Simulation summary

Calculations on the etch step *RuCl + *Cl → RuCl2(g) (the Ru is an adatom, and takes Cl from the terrace) on RuAl(110) at a terrace Cl density of 4.0 per nm² (1.00 nm² cell) with r2SCAN+rVV10 (remark: its electronic state is in doubt; r2SCAN+rVV10's magnetism here may be an artefact) yield a r(Ru-Cl) at the TS, bond formed of 2.49 Å, a r‡(Ru-Cl), shorter of two cleaved bonds of 3.13 Å, a Ru-Cl interatomic distance at the saddle point, longer of two bonds the reaction breaks of 3.18 Å and a lower bound on the imaginary frequency of the first-order saddle point of 56 1/cm. With TASK on r2SCAN+rVV10 geometries, we obtain for an MFM capacitor at V = 0 (film: Pca21 Hf0.5Zr0.5O2 (001), both electrodes: TiB2 (0001) with B termination) (8 cation planes thick, ordered alloy, AlB2-type TiB2 strained to fit the film, abrupt single-domain model, polarization counted from cubic fluorite) (remark: the same calculation in HSE06 missed its lab check) a hole Schottky barrier height with polarization pointing toward the interface of 1.93 eV. Calculations on a C atom (in C5H7O2; bonded to O and 2 C, and to N of the surface; one of 2 alike) of reacted acetylacetone (enol) (split into C5H7O2 (on N and Si) and H (on N)) on pristine (0001) facet of β-phase Si3N4 (coverage 0.67 per nm²) with PBEsol ΔSCF on r2SCAN+rVV10 geometries (remark: not checked against measurements; the surface is metastable, as it has a lower form; other products may be lower) yield a ΔE_B C 1s vs. gas-phase Hacac C bonded to O and 2 C (C–O 1.25 Å, C–C 1.43–1.50 Å) of 0.34 eV. Calculations on H interstitial in amorphous In-W-O (In:W = 14:1) (156-atom sample no. 3) with HSE06 (relaxed in HSE06) + transition-state theory with r2SCAN prefactors (remark: a learned potential made the glass; the activation energy is too high, to judge by measurements on In-Ga-Zn oxides) yield an activation energy E_a for diffusion of the defect with charge +1 between 100 and 400 °C of 1.29 eV and a log10 of the Arrhenius prefactor of the diffusivity in cm²/s for charge +1 between 100 and 400 °C of -1.8. Calculations on interstitial H near the interface of Al2O3 on cation-terminated In0.5Ga0.5As(001) (0.6 Å into the amorphous Al2O3 from interface 1, the upper cation-terminated (001) face of In0.5Ga0.5As against Al2O3, bonded to 1 O at charge +1, bonded to 1 O at charge -1) with DFT-r2SCAN (remark: one site in one model; one charge is only metastable; the H stays a proton, with its electrons on the stack's own atoms; not converged with the cell's size; the same calculation in HSE06 missed its lab check) yield a (+1/0) charge transition level above the VBM of In0.5Ga0.5As of 1.40 eV. Calculations on Zn on Al's site next to interstitial Cu in α-Al2O3 in R-3c (charge 0, atom: Cu with 6 O at 2.00 to 2.14 Å and 2 Al at 2.17 to 2.31 Å, part of the defect) with HSE06 ΔSCF on r2SCAN geometries (remark: such values missed their lab check, which had only other elements) yield a ΔE_B(Cu 2p) relative to Cu_Al (q = -2) of 2.49 eV. Calculations on C on N's site next to Ge on Al's site in wurtzite AlN in P63mc (charge +1, spin 1/2, about Cs symmetry, nucleus: Al with 3 N at 1.86 to 1.88 Å and 1 C at 2.10 Å, 2.1 Å from the atom with the most spin) with DD-PBE0 on HSE06 geometries yield a quadrupole coupling constant C_Q(²⁷Al) of 14.1 MHz and a net unpaired spin inside the atomic Voronoi polyhedron of 0.075 electrons. With DFT-r2SCAN, we obtain for N-doped ZnSe (F-43m, 3.4×10²⁰ cm⁻³, 1.56% of Se sites substituted) (periodic array of neutral dopants, at the undoped r2SCAN lattice, no spin-orbit coupling) (remark: the same calculation in HSE06 missed its lab check) an energy upshift ΔE of the fundamental absorption edge of 0.107 eV, a hole Drude effective mass of 0.707 mₑ and a bare free-carrier plasmon energy of 0.818 eV. Calculations on the complex formed by a Sn-for-Ga substitution and a Ga-site vacancy in hexagonal gallium(III) nitride (charge +1, spin 3/2, about Cs symmetry, nucleus: Ga with 4 N at 1.93 to 1.94 Å, 1.94 Å from the atom with the most spin, mean of 2 alike) with r2SCAN on HSE06 geometries (remark: the ground state is unsure; the isotropic part lacks core polarization; in a test radical the isotropic part was over 25% off the all-electron value) yield an A_iso(⁶⁹Ga) of -35.0 MHz and a dipolar hyperfine coupling T(⁶⁹Ga) (A∥ = A_iso + 2T) of 1.20 MHz. Calculations on the complex formed by a Ga-for-Si substitution and a Cu interstitial in quartz (silicon dioxide) in P3_221, trigonal (charge +1, spin 1/2, about C1 symmetry, nucleus: O with 2 Si at 1.68 Å and 1 Cu at 1.93 Å, 1.93 Å from the atom with the most spin) with DFT-HSE06 yield an atomic p spin population ρ_p (PAW sphere) of 0.027 electrons. Calculations on an N atom (bonded to 2 C and Si, and to Mg of the surface; one of 2 alike) of intact adsorbed SiH2(NEt2)2 on bare MgO(100) (coverage 0.57 per nm²) with r2SCAN ΔSCF on r2SCAN+rVV10 geometries (remark: not checked against measurements) yield a N 1s CLS vs. N bonded to 2 C and Si in gaseous SiH2[N(C2H5)2]2 of -0.85 eV, an initial-state part of the N 1s shift (relative to N bonded to 2 C and Si in gaseous SiH2(NEt2)2) of 0.19 eV and a final-state (screening) part of the N 1s shift (relative to N bonded to 2 C and Si in gaseous SiH2(NEt2)2) of -1.04 eV. With RPBE//rev-vdW-DF2, we obtain for the reaction Si3H8* + F* → SiH3SiH2SiH2* + HF* on Si-terminated PtSi(011) (axes b < a < c) precovered with 5.1 F per nm² (1.58 nm² cell) an E_a of the reverse step, with the products adsorbed apart as the reference of 1.62 eV. Calculations on an O atom (bonded to H and C; donating an H bond to O) of intact adsorbed hexafluoroacetylacetone (enol) on bare InP(110) (coverage 0.68 per nm²) with PBEsol ΔSCF on r2SCAN+rVV10 geometries (remark: its lab check passed, but had no case like this) yield a BE(O 1s) relative to E_vac of the surface prior to adsorption (single-line experimental calibration) of 537.15 eV. Calculations on Al(CH3)3* + MoF6* → Al(CH3)3F* + MoF5* on Mo(111) with harmonic transition-state theory on optB88-vdW//rev-vdW-DF2 (remark: the same calculation in rev-vdW-DF2 missed its lab check on barriers; the path may rise further; a lower minimum lies just before the saddle; only an estimate, as no saddle converged; further bonds break past the saddle) yield a 200 °C forward rate constant per site at unit coverages, log10(k/s⁻¹) of 9.7, a 300 °C forward rate constant per site at unit coverages, log10(k/s⁻¹) of 9.9 and a 400 °C forward rate constant per site at unit coverages, log10(k/s⁻¹) of 10.1. With DFT-r2SCAN, we obtain for a Ga atom (bonded to 4 O; 3.85 Å from the defect) at an O vacancy with one H 2.5 Å away (charge -1; as H on metal; the missing O was bonded to 2 Ga and 1 Zn; the metals nearest to the vacant site are Ga at 1.4 Å, Zn at 1.6 Å, Ga at 2.9 Å, Ga at 3.4 Å and Zn at 3.4 Å) in amorphous oxide with a metal composition of In:Ga:Zn = 2:3:1 (remark: not checked against measurements; a learned potential made the glass; metals trap two of the electrons, and in HSE06 such forms are almost never as stable as charge +1; without the cell's charged background, about 0.2 eV higher per unit of positive charge; with the core hole its sign may differ) an initial-state Ga 1s core-level binding energy shift relative to the Ga average in the defect-free film of 0.23 eV and an initial-state chemical shift of the Ga 1s XPS binding energy from the same atom's defect-free value of 0.06 eV. Calculations on a Si dangling bond (backed by two C and one N) with added F near the interface of nitrided SiO2 on 4H-SiC(11-20) (0.7 Å into the 4H-SiC from interface 2) with DFT-HSE06 (remark: one site in one model; the site was built around H, so may be tight; a lower structure may be missing; not checked against measurements) yield a fluorine binding energy (positive when bound, relative to the free atom) for a charge-conserving reaction at q = 0 of 6.47 eV, an E_bind relative to an isolated F atom (Fermi energy at the 4H-SiC VBM, positive for exothermic binding) of 5.06 eV, a fluorine binding energy referenced to the isolated atom (Fermi energy at the center of the 4H-SiC bandgap, positive if favorable) of 6.47 eV and a binding energy relative to an isolated F atom with the Fermi level at the conduction band minimum of 4H-SiC (positive = bound) of 6.10 eV. With HSE06 on r2SCAN geometries, we obtain for an O atom (bonded to 1 In, 1 Ga and 2 Zn at 1.88 to 2.17 Å) in amorphous oxide with a metal composition of In:Ga:Zn = 5:1:6 (defect-free, quenched sample 5) (remark: such values missed their lab check; a learned potential made the glass) a NQCC C_Q for ¹⁷O of -1.75 MHz. With rev-vdW-DF2, we obtain for the splitting of surface-bound CH3CH2I into surface-bound C2H5 and I on the ruthenium (0001) surface already carrying 1.9 ethylcyclopentadienyl ligands per square nanometer (1.59 nm² cell) (remark: this method missed its lab check on clean surfaces' barriers; the clean surface's cell may differ in width; further bonds break past the saddle) a transition-state energy relative to that on the clean surface, both referenced to the gas phase of 0.25 eV. With rev-vdW-DF2 on r2SCAN+rVV10 geometries, we obtain for one F atom on free-standing graphene with a four-atom hole (one C and its three neighbours) whose 6 rim atoms each carry one H (at the transition state for passing through) a total spin moment M_s of 1 Bohr magnetons. Calculations on an ordered monolayer of the amine C12H27N (R-NH2 → RNH2*, R = dodecyl) on bare Al(111) substrate (3.63 molecules per nm², 1 per cell) with rev-vdW-DF2 (remark: not checked against measurements) yield a work function of the surface without the monolayer of 4.27 eV. With DFT-r2SCAN, we obtain for a Zn atom (bonded to 4 O; 3.43 Å from the defect) at an O vacancy holding one H (charge -1; as H on metal; the missing O was bonded to 2 Ga and 1 Zn; nearest metals Ga at 1.7 Å, Zn at 1.9 Å, Ga at 2.5 Å, Zn at 3.2 Å and Ga at 3.3 Å) in amorphous oxide with a metal composition of In:Ga:Zn = 1:3:6 (remark: not checked against measurements; a learned potential made the glass; it may ionize in a larger cell; metals trap two of the electrons, and in HSE06 such forms are almost never as stable as charge +1; without the cell's charged background, about 0.2 eV higher per unit of positive charge; with the core hole its sign may differ) an initial-state Zn 1s core-level binding energy shift relative to the Zn average in the defect-free film of 0.12 eV and an initial-state chemical shift of the Zn 1s XPS binding energy from the same atom's defect-free value of -0.04 eV. With DFT-r2SCAN, we obtain for P substitution for Si at the (101) TB of C54 TiSi2 (substituting for Si 2.0 Å from the boundary plane, one solute atom per 0.80 nm², with a the shortest axis and c the longest) (remark: not checked against measurements) a segregation energy relative to a substitutional site in bulk TiSi2 (negative = favorable segregation) of 0.20 eV. Calculations on a substitutional fluorine impurity (F_O) in low-density (5.53 g cm⁻³) amorphous InGaZnO4 (at an O site originally bonded to Ga at 1.90 Å, Zn at 2.02 Å, In at 2.11 Å, Zn at 2.12 Å) with DFT-HSE06 (remark: a learned potential made the glass; not checked against measurements; one site in one model; it settled at another place or with other bonds) yield a Fermi level, counted upwards from the conduction band minimum, at which the ion takes two electrons and parts into a neutral O vacancy and a distant ion (charge +1) of 0.38 eV. With TASK, we obtain for an O vacancy near the interface of amorphous Al2O3 on single-layer WSe2 (2.1 Å into the amorphous Al2O3 from interface 2, at a site bonded to 3 Al) (remark: one site in one model; not converged with the cell's size; a lower structure may be missing; the same calculation in HSE06 missed its lab check) an effective electron correlation energy, U_eff, of the defect in charge state +1 of -0.94 eV.